Simulation summary

With r2SCAN, we obtain for orthorhombic Sr$_2$Ni$_5$Ga$_4$ intermetallic (Fmmm) an interband ε2 (0.5 eV) of 94, an interband ε2 (0.75 eV) of 69, an interband ε2 (1 eV) of 32, an interband ε2 (1.25 eV) of 17, an interband ε2 (1.5 eV) of 15 and an interband ε2 (2 eV) of 11.

Calculations on Ca5Ga (P4/mmm) with r2SCAN yield an interband ε2 (0.5 eV) of 98, an interband ε2 (0.75 eV) of 32, an interband ε2 (1 eV) of 15, an interband ε2 (1.25 eV) of 13, an interband ε2 (1.5 eV) of 10 and an interband ε2 (2 eV) of 4.7.